Computed values

SrY2Al9 in No. 166, in the unit cell of LaY2Al9; HSE06; calculated E_gap: 0.00 eV
Ga5AlP4As2 in No. 156, [11-20] axis strained by +2%, remaining dimensions unchanged; M06-SX; calculated E_gap: 1.17 eV
ordered Mo1.5W1.5Pt in No. 5; HSE06; calculated E_gap: 0.00 eV
BaSrSi in No. 216; HSE06; calculated E_gap: 0.60 eV